InMg7 (C2/m), neutral N_i, Mg-rich case, periodic cell with 32 atoms by r²SCAN+SOC (remark: doubtful: it includes the strain energy of another functional's geometry) → formation energy -0.8 eV
ZnGa4As4S (R3m), (11-20) surface, 7.9 Å film by r2SCAN → surface energy σ 0.7 J/m^2
Hf3In2PdPt2Zn (Amm2) by r2SCAN → calculated electronic band gap 0.0 eV
CeCo2P2 (I4/mmm), neutral v_Co, 25-atom supercell, referenced to the pure elements by r2SCAN (remark: doubtful: it includes the strain energy of another functional's geometry) → formation energy 0.9 eV
(100)-oriented CoTa5 surface (C2/m), 19.2 Å thick layer by N12 (remark: doubtful: it includes the strain energy of another functional's geometry) → surface energy σ 3.2 J/m^2
Y6SiAs2Se3 (C2/m), neutral Se vacancy (site 2 of 2), 36-atom cell by r²SCAN+SOC → electronic DOS in a window of about ±0.4 eV centered on the Fermi energy 0.297 states/eV per atom
Ag2SiTe3 (Imm2) by PBEsol → compression modulus 50 GPa
Rb2VSe5 (C2), (001) surface, 4.9 Å film by HSE06 (remark: not the ground state) → VBM depth below vacuum 4.7 eV